Calculated properties

MS-PBEl gives RuCaB (P4/nmm, No. 129) a N(E) within ~0.4 eV of E_F of 0.561 states/eV per atom.